compound & symmetry & system & functional & remark & ¹⁴N HFC principal value A$_{ii}$ (lowest in magnitude) [MHz] & nitrogen-14 hyperfine interaction tensor eigenvalue with the middle absolute value [MHz] & largest-magnitude principal component of the nitrogen-14 hyperfine interaction [MHz] & core spin-polarisation contribution to the ¹⁴N Fermi contact term [MHz] \\
\hline
wurtzite AlN & P63mc & Li on Al's site next to Li on Al's site, charge -1, spin 1/2, about C1 symmetry, nucleus: N with 1 N at 1.40 Å, 1 Li at 1.95 Å and 2 Al at 1.95 Å, with the most spin & HSE06 & the ground state is unsure & -3.54 & -4.37 & 66.6 & -23.0 \\